DFT results

formula, system, theory, remark, computed average energy above E_v of the dopant-induced gap band in the minority-spin channel [eV], computed offset from the valence band maximum to the lower edge of the minority-spin in-gap dopant band [eV], "computed upper edge of the minority-spin impurity band in the gap, measured from the valence band maximum [eV]", degree of filling of the minority-spin dopant band in the forbidden gap [%], O character of the minority-spin in-gap impurity band [%], degree of localisation of the minority-spin in-gap impurity band on the atoms neighbouring O [%]
F-43m AlSb with [O_Sb] = 1.1×10²¹ cm⁻³ (6.25% of Sb sites), "periodic array of neutral dopants, at the undoped r2SCAN+rVV10 lattice, site symmetry 3m, no spin-orbit coupling", HSE06 on r2SCAN geometries, not checked against measurements, 1.30, 0.67, 1.45, 0.0, 8, 27